DFT results

Crystal & Case & Theory & Remark & Result \\
\hline
near-interface trivalent silicon (two N back bonds, one O back bond), Si$_2$N$_2$O on Si(001) & 3.5 Å into the amorphous Si2N2O from interface 1, total charge 0, reaction: Si-H + H2O → Si-OH + H2 & RPBE & one path at one site in one model; not checked against measurements & forward barrier 1.56 eV; reverse barrier 1.58 eV; reaction energy (final less initial state) -0.02 eV \\
SiO$_2$ on pseudomorphic Si$_{0.75}$Ge$_{0.25}$(110) with the in-plane lattice constant of Si & Si dangling bond (backed by three Si, a centre of the Pb family) near the interface, 0.9 Å into the Si0.75Ge0.25 from interface 1, total charge 0, reaction: Si• + HCl → Si-Cl + H & r²SCAN & one path at one site in one model; the released atom ends up bonded, not free; not checked against measurements & forward barrier 0.18 eV \\
near-interfacial O vacancy in the am-Al$_2$O$_3$/ZnO(11-20) heterostructure & 3.8 Å into the ZnO from interface 1, total charge +1, reaction: H in the O vacancy → the vacancy + H on a nearby anion & HSE06 & one path at one site in one model; not checked against measurements & forward barrier 2.03 eV \\
a Ge dangling bond (backed by three O) near the interface of GeO2 on Ge(001) & 3.7 Å into the amorphous GeO2 from interface 2, total charge 0, reaction: Ge-H + H2O → Ge-OH + H2 & RPBE & one path at one site in one model; not checked against measurements & forward barrier 2.60 eV \\
N dangling bond (backed by two Si) near the interface of Si$_3$N$_4$ on Si(001) & 0.1 Å into the amorphous Si3N4 from interface 1, total charge 0, reaction: N• + H2 → N-H + H & HSE06 & one path at one site in one model; the released atom ends up bonded, not free; a carrier stays in the bands, so the reacting atoms have another charge; not checked against measurements & forward barrier 0.61 eV; reverse barrier 1.37 eV; reaction energy (final less initial state) -0.76 eV \\
oxygen vacancy near the interface of silicon (001) with Si$_4$O$_5$N$_2$ & 4.7 Å into the amorphous Si4O5N2 from interface 1, total charge +1, reaction: among the atoms of Si-H-Si, a step that breaks Si-H and forms N-H & HSE06 & one path at one site in one model; a more direct path may be much lower; not checked against measurements & forward barrier 3.00 eV \\
•C≡Si3 defect near the interface of SiO$_2$ on polar-face 4H-SiC in model 3 & 0.8 Å into the 4H-SiC from interface 2, the C face, (000-1), of 4H-SiC against SiO2, total charge 0, reaction: C• + H2 → C-H + H & LC-ωPBE & one path at one site in one model; the same calculation in HSE06 missed its lab check & forward barrier 0.67 eV; reverse barrier 0.70 eV; reaction energy (final less initial state) -0.04 eV \\
intact In–O bond close to the interface between amorphous SiO$_2$ and the amorphous InGaZnO$_4$ beneath it (model 2) & 0.2 Å into the amorphous SiO2 from interface 2, total charge 0, reaction: In-O + H2O → In-OH + H-O & RPBE & one path at one site in one model; the bonds that change differ from those named; the reactants have a lower arrangement; not checked against measurements & forward barrier 0.79 eV; reaction energy (final less initial state) 0.42 eV \\
a regular Si-N bond near the interface of nitrided SiO2 on Si(001) & 1.5 Å into the amorphous SiO2 from interface 1, total charge 0, reaction: Si-N + H2O → Si-OH + H-N & HSE06 & one path at one site in one model; not checked against measurements & forward barrier 1.24 eV; reverse barrier 1.01 eV; reaction energy (final less initial state) 0.23 eV \\
an O vacancy near the interface of amorphous HfO2 on amorphous In2O3 & 0.3 Å into the amorphous In2O3 from interface 2, total charge +1, reaction: H in the O vacancy → the vacancy + H on a nearby anion & HSE06 & one path at one site in one model; not checked against measurements & forward barrier 1.42 eV \\
N vacancy near the interface of Si$_3$N$_4$ on the polar faces of GaN & 1.8 Å into the amorphous Si3N4 from interface 2, the N face, (000-1), of GaN against Si3N4, total charge +2, reaction: H in the N vacancy → the vacancy + H on a nearby anion & HSE06 & one path at one site in one model; not checked against measurements & forward barrier 3.11 eV; reverse barrier 1.34 eV; reaction energy (final less initial state) 1.77 eV \\
O vacancy in the vicinity of the a-In$_3$GaZn$_2$O$_8$/a-HfO$_2$ interface & 0.5 Å into the amorphous In3GaZn2O8 from interface 2, total charge +2, reaction: H in the O vacancy + H on a nearby anion → the vacancy + H2 & r²SCAN & one path at one site in one model; not checked against measurements & forward barrier 1.18 eV; reverse barrier 0.05 eV; reaction energy (final less initial state) 1.13 eV \\